Calculated properties

According to HISS, C on Si's site with added F near the interface of nitrided SiO2 on the polar faces of 4H-SiC (nitrided SiO2/4H-SiC interface 1 (Si face, (0001)), 5.8 Å into the 4H-SiC) (remark: one site in one model; shallow levels aren't counted) has a favoured charge state with the Fermi energy at the 4H-SiC VBM of 1 e and a stable charge state for EF at the 4H-SiC conduction band minimum of -1 e.